At the GW (G₀W₀@PBE) level, ScAl$_{5}$N$_{6}$ (C2/m, #12) (+2% uniaxial deformation along [010]) shows a theoretical band-gap energy of 4.1 eV.